Simulation summary

r2SCAN gives beta-sodium metagallate a bulk modulus K of 82 GPa.